Computed values

| crystal | system | theory | remark | energy of the transition state relative to the gas-phase reactant [eV] |
|---|---|---|---|---|
| reaction Ru(CH3)Cp(CO)2* → Ru(CH2)Cp(CO)2* + H* on Ru(0001) precovered with 10.1 O per nm² | 1.59 nm² of surface per periodic cell | r²SCAN+rVV10//rev-vdW-DF2 | the same calculation in rev-vdW-DF2 missed its lab check on clean surfaces' barriers; any barrier to entering the layer is left out | 0.01 |
| the reaction Rh(C2H4)2(Cp)* → Rh(cyclo[CCHCHCHCH])(C2H4)2* + H* on Rh(100) | - | r²SCAN+rVV10//rev-vdW-DF2 | the same calculation in rev-vdW-DF2 missed its lab check; the barrier may be far too high, as the path may not begin at the reactant's lowest pose | -3.69 |